wurtzite AlN co-doped with Mg (16.7% of cation sites) and Si (16.7% of cation sites), Al32Mg8Si8N48 SQS (one configuration), (0001) film strained biaxially by -2%, homogeneous +P to -P or reverse switching through the layered hexagonal structure
functional: HSE06 on r2SCAN+rVV10 geometries
computed band gap (at the transition state): 4.31 eV